crystal, space group, system, method, remark, result
Ba2O6SnTi, Amm2, "Zr on the Ti site, site fraction 1/4", PET-OMAD-S+D3(BJ) (machine-learned potential), -, substitution energy E_sub -0.91 eV
MgTe4Zn3, I-42m, -, DFT-PBEsol, -, a-axis lattice constant 6.156 Å; c 12.29 Å; crystal density 5.210 g/cm³; average nearest-neighbour interatomic distance 2.645 Å; average distance from Zn to its 4 nearest neighbors 2.632 Å
AlAsCr2, P21, -, DFT-PBEsol, -, V/N 13.0 Å3/atom
GaLi2PTe, P4/mmm, "Si on the Ga site, x_Si = 25%", r2SCAN+D3(BJ), doubtful, electronic density of states near the Fermi level (within about 0.4 eV) 0.268 states/eV per atom
Cl5KNa4, C2/m, "neutral Na interstitial, supercell size: 30 atoms", DFT-PBE, doubtful: it relaxed to a cell whose proportions differ from the given one's by over 8%, total spin moment m_s of the cell 0.556 μ_B; max. atomic spin moment m_s 0.017 μ_B
C2Hf3N, I4/mmm, "neutral C on the N site, supercell size: 30 atoms", DFT-PBEsol, -, electronic density of states near the Fermi level (within about 0.4 eV) 0.189 states/eV per atom
MoReS3Se, Pm, "freestanding sheet, 1-layer slab", PBE+D3(BJ), -, electronic density of states near the Fermi level (within about 0.2 eV) 0.480 states/eV per atom
O3-CoNaO2, -, "(11-20)-oriented surface, d_slab = 8.7 Å", PET-OMat-S (machine-learned potential), -, surface energy σ 1.07 J/m²
InGa4P3As2, R3m, -, MACE-MPA-0+D3(BJ) (machine-learned potential), -, isotropic shear modulus μ (Hill approximation) 35.20 GPa; VRH-averaged elastic modulus E 91.48 GPa; elastic tensor component C11 128.7 GPa; elastic tensor component C12 51.40 GPa; elastic tensor component C13 45.30 GPa; elastic tensor component C33 143.4 GPa
GeSiSn2, R3m, "(11-20)-oriented surface, d_slab = 8.7 Å, hydrogen termination", PET-OMAD-S (machine-learned potential), -, γ (relative to bulk and molecular H2) 0.355 J/m²
α-quartz GeO2, P3221, "(0001)-oriented surface, d_slab = 5.8 Å", PET-OMAD-S (machine-learned potential), -, surface energy σ 1.71 J/m²
C4MoTaV2, C2/m, -, PET-OMAD-S (machine-learned potential), -, lowest zone-center optical phonon frequency (negative if imaginary) -90.15 cm^-1
CoNiPt2Si2, R3m, "(11-20)-oriented surface, d_slab = 7.7 Å", DFT-PBEsol, -, average nearest-neighbour interatomic distance 2.276 Å; slab thickness between the outermost nuclei 5.757 Å; min. internuclear distance 2.223 Å
As2Ga3Sb, Imm2, "(100)-oriented surface, d_slab = 8.2 Å", optB88-vdW, -, electron affinity 3.95 eV
NiAg2Al3, P4/mmm, -, DFT-PBE, -, E_f -0.23 eV atom⁻¹
LuO4Ta, P2/c, "Nb on the Ta site, site fraction 1/4", HSE06@PBE, -, calculated largest energy gap near the Fermi level 5.968 eV; calculated E_gap (HOMO-LUMO) 5.968 eV